Simulation summary

## tetragonal ZrNi2Si2 in I4/mmm, Li-on-Si substitution (LiSi), 1 in 10
r2SCAN+rVV10 results
ΔE_sub: 2.59 eV

## Ta3Sn in Pm-3n, Be substituting for Sn, 1 in 8
DFT-PBEsol results
ΔE_sub: 1.34 eV

## tetragonal MgW4Ir5 in P4/mmm, Mn-on-W substitution (MnW) (site 1 of 2), 1 in 16
DFT-PBEsol results
ΔE_sub: 0.25 eV

## tetragonal In4N2PAs in P-42m, S-on-P substitution (SP), 1 in 4
DFT (LDA) results
remark: doubtful: it includes the strain energy of another functional's geometry
ΔE_sub: -1.36 eV

## cubic La2Zr2O7 in Fd-3m, Eu-on-La substitution (EuLa), 1 in 8
DFT-HSE06 results
ΔE_sub: 1.65 eV

## hexagonal W2MoSe2Te4 in P-6m2, Fe-on-Mo substitution (FeMo), 1 in 4
MACE-MPA-0 (machine-learned potential) results
remark: doubtful: it includes the strain energy of another functional's geometry
ΔE_sub: 1.93 eV

## B-type Sc2O3, Pb-on-Sc substitution (PbSc) (site 3 of 3), 1 in 12
DFT-PBEsol results
ΔE_sub: 8.09 eV

## cubic BaZrO3 in Pm-3m, Lu-on-Ba substitution (LuBa), 1 in 8
DFT-r2SCAN results
remark: doubtful
ΔE_sub: 2.29 eV

## triclinic Hf2ZrTiS8 in P1, N-on-S substitution (NS) (site 8 of 8), 1 in 16
BEEF-vdW results
remark: doubtful: it includes the strain energy of another functional's geometry
ΔE_sub: 1.71 eV

## rutile GeO2 in P42/mnm, Rh-on-Ge substitution (RhGe), 1 in 8
DFT-HSE06 results
remark: doubtful: it includes the strain energy of another functional's geometry
ΔE_sub: 2.95 eV

## tetragonal CaPd6Bi in P4/mmm, Eu-on-Ca substitution (EuCa), 1 in 4
DFT-r2SCAN results
remark: doubtful: it includes the strain energy of another functional's geometry
ΔE_sub: -0.19 eV

## cubic Mg4LaY in F-43m, Hf-on-Y substitution (HfY), 1 in 8
PET-OMat-S (machine-learned potential) results
ΔE_sub: 1.31 eV

## MgCd3Te4 in P-43m, Sb substituting for Te, 1 in 16
r2SCAN+D3(BJ) results
ΔE_sub: 2.02 eV

## trigonal GeSi5C5Sn in P3, As-on-C substitution (AsC) (site 2 of 3), 1 in 30
DFT-PBEsol results
ΔE_sub: 2.36 eV

## stannite Cu2ZnGeS4 in I-42m, In-on-Ge substitution (InGe), 1 in 5
DFT-HSE06 results
remark: doubtful: it includes the strain energy of another functional's geometry
ΔE_sub: 0.23 eV

## monoclinic Y3Cu2Ga7 in C2/m, Zn-on-Ga substitution (ZnGa) (7-fold site), 1 in 21
MACE-MPA-0 (machine-learned potential) results
ΔE_sub: 0.14 eV